Calculated properties

Within PBE0, trigonal Zn4Hg2Se3Te3 (space group P3m1, trigonal) is found to have a calculated direct band gap of 0.842 eV.

orthorhombic AuV5 (space group Cmmm, orthorhombic) was studied in PET-MAD-S 1.6 (machine-learned potential) (remark: without LO-TO splitting), where its ω_max(Γ) equals 289 1/cm.

orthorhombic ordered Ge0.5Si4.5C (space group Pmm2, orthorhombic) (ε_[100] = +2.4%, uniaxial) was studied in PET-MAD-S 1.6 (machine-learned potential), where its mean atomic volume equals 16.7 Å3/atom.

rhombohedral InRb2CsCl6 (space group R3, rhombohedral) was studied in PET-OMat-S (machine-learned potential) (remark: without LO-TO splitting), where its ω_max(Γ) equals 248 1/cm.

orthorhombic AlCu2Ru (space group Pmmm, orthorhombic) was studied in PBEsol, where its ν_H equals 0.321, its speed of sound (longitudinal, polycrystalline) equals 5.870 km s⁻¹, its S-wave velocity of the polycrystalline material equals 3.011 km s⁻¹ and its Debye characteristic temperature from elastic data equals 433.6 K.

When Pb0.5Sr0.5TiO3 (alloy) is measured, the optical gap is 3.55 eV (film). orthorhombic Ti2PbSrO6 (space group Pmm2, orthorhombic) was studied in DD-RSH-CAM, where its calculated E_gap equals 4.20 eV.

trigonal SnLaRbBr6 (space group P312, trigonal) was studied in r²SCAN, where its lattice parameter a equals 7.741 Å, its lattice parameter c equals 7.256 Å, its crystal density equals 3.627 g/cm^3, its mean nearest-neighbour (NN) spacing equals 3.015 Å, its shortest center-to-vertex distance in the Sn coordination polyhedron equals 2.983 Å and its longest Sn bond length in the first coordination shell equals 2.983 Å.

BeZnTe2 (space group I-42d) was studied in HISS, where its m_e* equals 0.32 m_0.